DFT results

formula & system & method & remark & result \\
\hline
gaseous WOCl4 & name: tetrachlorooxotungsten & ωB97X-D3(BJ) & - & charge on the W atom from Hirshfeld population analysis (HPA) 0.69 e; charge on the O atom from Hirshfeld population analysis (HPA) -0.22 e; charge on each chlorine atom by Hirshfeld partitioning -0.12 e \\
gaseous WH2Cl3 & name: trichlorodihydridotungsten & ωB97X-D3(BJ) & a structure keeps a stray imaginary mode & charge on the W atom from Hirshfeld population analysis (HPA) 0.43 e; charge on each hydrogen atom by Hirshfeld partitioning -0.05 e; lowest net atomic charge on Cl from Hirshfeld population analysis -0.13 e; maximum Hirshfeld atomic charge q_max(Cl) -0.08 e; Hirshfeld spin on W 0.80; Hirshfeld spin population per H atom 0.01 \\
gaseous WO2Br2⁺ & doublet, cation of: dibromodioxotungsten & ωB97X-D3(BJ) & - & charge on the W atom from Hirshfeld population analysis (HPA) 0.83 e; lowest net atomic charge on O from Hirshfeld population analysis -0.13 e; maximum Hirshfeld atomic charge q_max(O) -0.03 e; charge on each bromine atom by Hirshfeld partitioning 0.16 e; Hirshfeld spin on W -0.10; minimum Hirshfeld spin population on any O atom 0.25 \\
gaseous W(CF3)F5⁻ & doublet, anion of: pentafluoro(trifluoromethyl)tungsten & ωB97X-D3(BJ) & - & charge on the W atom from Hirshfeld population analysis (HPA) 0.66 e; Hirshfeld partial charge of the trifluoromethyl (CF₃) ligand -0.40 e; algebraically smallest Hirshfeld (stockholder) charge on one fluorine atom bound solely to the central tungsten -0.30 e; highest Hirshfeld (stockholder) charge on a single-atom fluorine ligand of the tungsten center -0.20 e; Hirshfeld spin on W 0.78; Hirshfeld spin density on the CF3 group 0.03 \\
gaseous WO2(NH2)2 & name: diamidodioxotungsten & ωB97X-D3(BJ) & - & charge on the W atom from Hirshfeld population analysis (HPA) 0.82 e; charge on each oxygen atom by Hirshfeld partitioning -0.36 e; net Hirshfeld charge per NH₂ group -0.05 e \\
gaseous W(NtBu)2(NMe2) & name: bis(tert-butylimido)(dimethylamido)tungsten & ωB97X-D3(BJ) & - & charge on the W atom from Hirshfeld population analysis (HPA) 0.52 e; Hirshfeld charge on each tert-butylimido ligand -0.24 e; Hirshfeld charge on the NMe2 ligand -0.04 e; Hirshfeld spin on W 0.99; Hirshfeld spin population on each tert-butylimido ligand 0.00; dimethylamido ligand spin population from Hirshfeld analysis 0.01 \\
gaseous WCl3(NH2)⁻ & quartet, anion of: amidotrichlorotungsten & ωB97X-D3(BJ) & - & charge on the W atom from Hirshfeld population analysis (HPA) 0.27 e; lowest net atomic charge on Cl from Hirshfeld population analysis -0.39 e; maximum Hirshfeld atomic charge q_max(Cl) -0.34 e; Hirshfeld charge of the amido ligand -0.16 e; Hirshfeld spin on W 2.54; minimum Hirshfeld spin population on any Cl atom 0.10 \\
gaseous W(CF3)F5 & name: pentafluoro(trifluoromethyl)tungsten & ωB97X-D3(BJ) & - & charge on the W atom from Hirshfeld population analysis (HPA) 0.93 e; Hirshfeld partial charge of the trifluoromethyl (CF₃) ligand -0.12 e; Hirshfeld partial charge of each terminal F ligand at the W center -0.16 e \\
gaseous WSCl2⁻ & doublet, anion of: dichlorosulfidotungsten & ωB97X-D3(BJ) & a ground state's spin is unsure & charge on the W atom from Hirshfeld population analysis (HPA) -0.02 e; charge on the S atom from Hirshfeld population analysis (HPA) -0.41 e; charge on each chlorine atom by Hirshfeld partitioning -0.28 e; Hirshfeld spin on W 0.90; Hirshfeld spin on S -0.03; Hirshfeld spin population per Cl atom 0.07 \\
gaseous WOBr⁺ & triplet, cation of: bromooxotungsten & ωB97X-D3(BJ) & - & charge on the W atom from Hirshfeld population analysis (HPA) 1.03 e; charge on the O atom from Hirshfeld population analysis (HPA) -0.16 e; charge on the Br atom from Hirshfeld population analysis (HPA) 0.12 e; Hirshfeld spin on W 1.95; Hirshfeld spin on O -0.06; Hirshfeld spin on Br 0.10 \\
gaseous WO(NH2)2⁻ & doublet, anion of: diamidooxotungsten & ωB97X-D3(BJ) & - & charge on the W atom from Hirshfeld population analysis (HPA) 0.07 e; charge on the O atom from Hirshfeld population analysis (HPA) -0.48 e; net Hirshfeld charge per NH₂ group -0.30 e; Hirshfeld spin on W 0.93; Hirshfeld spin on O -0.02; Hirshfeld spin population ρ_s of each NH₂ ligand 0.04 \\
gaseous WO2(OMe)2⁺ & doublet, cation of: dimethoxodioxotungsten & ωB97X-D3(BJ) & - & charge on the W atom from Hirshfeld population analysis (HPA) 1.06 e; algebraically smallest Hirshfeld (stockholder) charge on one oxygen atom bound solely to the central tungsten -0.20 e; highest Hirshfeld (stockholder) charge on a single-atom oxygen ligand of the tungsten center -0.08 e; net charge of each methoxo ligand from Hirshfeld analysis 0.11 e; Hirshfeld spin on W -0.04; lowest Hirshfeld spin population among terminal O ligands on the W center 0.17 \\
gaseous WHF3⁻ & doublet, anion of: trifluorohydridotungsten & ωB97X-D3(BJ) & a ground state's spin is unsure & charge on the W atom from Hirshfeld population analysis (HPA) 0.08 e; charge on the H atom from Hirshfeld population analysis (HPA) -0.22 e; lowest net atomic charge on F from Hirshfeld population analysis -0.36 e; maximum Hirshfeld atomic charge q_max(F) -0.25 e; Hirshfeld spin on W 0.92; Hirshfeld spin on H 0.02 \\
gaseous WMe3⁻ & triplet, anion of: trimethyltungsten & ωB97X-D3(BJ) & - & charge on the W atom from Hirshfeld population analysis (HPA) -0.01 e; Hirshfeld charge per methyl ligand -0.33 e; Hirshfeld spin on W 1.89; Hirshfeld spin population on each methyl ligand 0.04 \\
gaseous W(iPr)Cl5⁻ & doublet, anion of: pentachloro(isopropyl)tungsten & ωB97X-D3(BJ) & - & charge on the W atom from Hirshfeld population analysis (HPA) 0.47 e; sum of Hirshfeld atomic charges over the isopropyl group -0.27 e; lowest net atomic charge on Cl from Hirshfeld population analysis -0.28 e; maximum Hirshfeld atomic charge q_max(Cl) -0.20 e; Hirshfeld spin on W 0.78; Hirshfeld spin population on the isopropyl ligand 0.00 \\
gaseous WOF2⁻ & doublet, anion of: difluorooxotungsten & ωB97X-D3(BJ) & - & charge on the W atom from Hirshfeld population analysis (HPA) 0.09 e; charge on the O atom from Hirshfeld population analysis (HPA) -0.46 e; charge on each fluorine atom by Hirshfeld partitioning -0.32 e; Hirshfeld spin on W 0.92; Hirshfeld spin on O -0.02; Hirshfeld spin population per F atom 0.05 \\
gaseous WF5 & name: tungsten pentafluoride & ωB97X-D3(BJ) & - & charge on the W atom from Hirshfeld population analysis (HPA) 0.94 e; lowest net atomic charge on F from Hirshfeld population analysis -0.24 e; maximum Hirshfeld atomic charge q_max(F) -0.14 e; Hirshfeld spin on W 0.77; minimum Hirshfeld spin population on any F atom 0.00; highest fluorine atomic spin population (Hirshfeld) 0.07 \\
gaseous WF3(NH2)⁻ & doublet, anion of: amidotrifluorotungsten & ωB97X-D3(BJ) & - & charge on the W atom from Hirshfeld population analysis (HPA) 0.16 e; lowest net atomic charge on F from Hirshfeld population analysis -0.32 e; maximum Hirshfeld atomic charge q_max(F) -0.31 e; Hirshfeld charge of the amido ligand -0.20 e; Hirshfeld spin on W 0.83; minimum Hirshfeld spin population on any F atom 0.02 \\
gaseous W(CO)3(NH3)⁻ & doublet, anion of: amminetricarbonyltungsten & ωB97X-D3(BJ) & - & charge on the W atom from Hirshfeld population analysis (HPA) -0.15 e; algebraically smallest Hirshfeld charge of an individual carbon monoxide ligand -0.32 e; maximum Hirshfeld partial charge among the CO ligands -0.31 e; Hirshfeld charge of the ammine ligand 0.11 e; Hirshfeld spin on W 0.68; min. Hirshfeld spin on one CO ligand 0.02 \\
gaseous WOCl4(OH2)⁻ & doublet, anion of: aquatetrachlorooxotungsten & ωB97X-D3(BJ) & - & charge on the W atom from Hirshfeld population analysis (HPA) 0.46 e; Hirshfeld charge q of the O atom bonded only to the central W -0.31 e; lowest net atomic charge on Cl from Hirshfeld population analysis -0.31 e; maximum Hirshfeld atomic charge q_max(Cl) -0.30 e; Hirshfeld charge on the aqua ligand 0.08 e; Hirshfeld spin on W 0.82 \\
gaseous WH2F3 & name: trifluorodihydridotungsten & ωB97X-D3(BJ) & - & charge on the W atom from Hirshfeld population analysis (HPA) 0.72 e; charge on each hydrogen atom by Hirshfeld partitioning -0.06 e; lowest net atomic charge on F from Hirshfeld population analysis -0.23 e; maximum Hirshfeld atomic charge q_max(F) -0.15 e; Hirshfeld spin on W 0.83; Hirshfeld spin population per H atom 0.00 \\
gaseous W(CO)3(N2)⁺ & doublet, cation of: tricarbonyl(dinitrogen)tungsten & ωB97X-D3(BJ) & - & charge on the W atom from Hirshfeld population analysis (HPA) 0.54 e; algebraically smallest Hirshfeld charge of an individual carbon monoxide ligand 0.05 e; maximum Hirshfeld partial charge among the CO ligands 0.12 e; Hirshfeld charge on the dinitrogen ligand 0.21 e; Hirshfeld spin on W 0.70; min. Hirshfeld spin on one CO ligand 0.06 \\
gaseous WCl5(OiPr)⁻ & doublet, anion of: pentachloro(isopropoxo)tungsten & ωB97X-D3(BJ) & - & charge on the W atom from Hirshfeld population analysis (HPA) 0.49 e; lowest net atomic charge on Cl from Hirshfeld population analysis -0.29 e; maximum Hirshfeld atomic charge q_max(Cl) -0.24 e; total Hirshfeld charge of the OCH(CH₃)₂ fragment -0.12 e; Hirshfeld spin on W 0.78; minimum Hirshfeld spin population on any Cl atom 0.00 \\